{"compound": "A15 V3Sn", "system": "Re_V center, sublattice concentration 1/24", "method": "DFT (r2SCAN)", "density of states within about 0.4 eV of the Fermi level [states/eV per atom]": 1.147}
{"compound": "Cs2VF4", "space_group": "I4/mmm, tetragonal", "method": "hybrid DFT (HSE06)", "remark": "not the ground state", "largest spin moment on one atom [μB]": 2.442}
{"compound": "Co6PtNi2Al3", "space_group": "C2/m", "system": "neutral Co vacancy (next to 4 Al, 4 Co, 3 Ni and 1 Pt), 24-atom cell, from the pure elements", "method": "MACE-MPA-0 (machine-learned potential)", "formation energy [eV]": 1.1}
{"compound": "PdAuNiSn2", "space_group": "P3m1, trigonal", "method": "DFT (PBEsol)", "elastic constant C33 [GPa]": 204.1, "elastic constant C44 [GPa]": 20.88, "Poisson's ratio (Hill average)": 0.410, "longitudinal speed of sound in a polycrystal [km/s]": 3.748, "transverse speed of sound in a polycrystal [km/s]": 1.461, "elastic Debye temperature [K]": 188.0}
{"compound": "Ti2PdSi2", "space_group": "P4/mbm, tetragonal", "method": "PBEsol+DMFT", "largest lasting moment of a d shell in the paramagnet [μB]": 0.123, "largest instantaneous moment of a d shell [μB]": 1.647, "mass enhancement of the quasiparticles": 1.185}
{"compound": "VGa2O4", "space_group": "Imma", "system": "neutral Ga vacancy (4-fold site), 28-atom cell", "method": "hybrid DFT (HSE06)", "density of states within about 0.4 eV of the Fermi level [states/eV per atom]": 0.114, "spin polarisation near the Fermi level [%]": 68.00, "net spin moment of the cell [μB]": 0.984, "largest spin moment on one atom [μB]": 2.101}
{"compound": "CsAgBr2", "system": "slab model of the (100) surface, approx. thickness 10 Å, Cu instead of the outermost Ag", "method": "HSEsol", "calculated band gap [eV]": 3.3}
{"compound": "WCrMn4", "space_group": "F-43m, cubic", "system": "neutral Mn_W center, 24 atoms per supercell", "method": "hybrid DFT (HSE06)", "remark": "doubtful", "net spin moment of the cell [μB]": 34.52}